SnHfS₄, sheet by PBE → E_vac − E_VBM 6.5 eV
ReSSe (space group P3̄m1, no. 164) by LDA (remark: without LO-TO splitting) → highest phonon wavenumber at q = 0 (without LO–TO splitting) 384 cm-1